With r2SCAN with HSE06 band edges, we obtain for Fe on Sc's site in ScAlTeO6 in P-31c a charge-state transition level (0/-) referenced to the VBM of 3.42 eV, a charge-state transition level (0/-) under the CBM of 1.87 eV, a charge-state transition level (-/3-) referenced to the VBM of 4.47 eV and a charge-state transition level (-/3-) under the CBM of 0.82 eV.
Calculations on a phosphorus vacancy defect in orthorhombic IrPTe in No. 61 with DD-RSH-CAM yield a charge-state transition level (+/0) referenced to the VBM of 0.79 eV and a charge-state transition level (+/0) under the CBM of 0.55 eV.
Calculations on interstitial H in BaZn(CO3)F2 in P63/m with HSE06 yield a charge-state transition level (+/-) referenced to the VBM of 4.84 eV and a charge-state transition level (+/-) under the CBM of 2.31 eV.
With r2SCAN with HSE06 band edges, we obtain for germanium on the phosphorus site in tetragonal ZnP₄ in No. 92 (site 8b, x/a = 0.07, y/b = 0.68, z/c = 0.8) a charge-state transition level (0/-) referenced to the VBM of 0.01 eV and a charge-state transition level (0/-) under the CBM of 1.54 eV.
Calculations on Si on Ga's site in MgGa2GeN4 in I-42m with HSE06 yield a charge-state transition level (+/0) referenced to the VBM of 3.39 eV and a charge-state transition level (+/0) under the CBM of 0.03 eV.
Calculations on La on Ba's site in Ba4TiSb4 in P42/nmc with HSE06 yield a charge-state transition level (+/0) referenced to the VBM of 0.76 eV and a charge-state transition level (+/0) under the CBM of 0.33 eV.
With DD-RSH-CAM, we obtain for fluorine on the oxygen site in tetragonal As₂O₅ (4a position with (x, y, z) = (0.44, 0.44, 0)) (remark: further charges may be stable) a charge-state transition level (+/-) referenced to the VBM of 5.13 eV and a charge-state transition level (+/-) under the CBM of 0.71 eV.
With r2SCAN with HSE06 band edges, we obtain for fluorine on the oxygen site in Ruddlesden-Popper Sr₂SnO₄ in No. 139 (4e site (0, 0, 0.16)) a charge-state transition level (+/-) referenced to the VBM of 3.88 eV and a charge-state transition level (+/-) under the CBM of 0.63 eV.
Calculations on aluminum on the silicon site in monoclinic SrSi₇N₁₀ in No. 7 (2a position with (x, y, z) = (0.1, 0.38, 0.36)) with r2SCAN with HSE06 band edges (remark: further charges may be stable) yield a charge-state transition level (0/-) referenced to the VBM of 1.29 eV and a charge-state transition level (0/-) under the CBM of 4.03 eV.
With HSE06, we obtain for cerium on the strontium site in orthorhombic Sr₃WN₄ in No. 31 (site 4b, x/a = 0.24, y/b = 0.33, z/c = 0.5) (remark: further charges may be stable) a charge-state transition level (2+/+) referenced to the VBM of 0.77 eV, a charge-state transition level (2+/+) under the CBM of 2.36 eV, a charge-state transition level (+/0) referenced to the VBM of 2.83 eV and a charge-state transition level (+/0) under the CBM of 0.30 eV.
Calculations on chlorine on the oxygen site in tetragonal DyNbO₄ with r2SCAN with HSE06 band edges (remark: 4f levels left out) yield a charge-state transition level (+/0) referenced to the VBM of 3.87 eV and a charge-state transition level (+/0) under the CBM of 1.59 eV.
Calculations on Pd vacancy in Ba2CaPd3O6 in Fmmm (site 16n at 0.16 0 0.15) with r2SCAN with HSE06 band edges (remark: further charges may be stable) yield a charge-state transition level (-/2-) referenced to the VBM of 0.74 eV and a charge-state transition level (-/2-) under the CBM of 2.32 eV.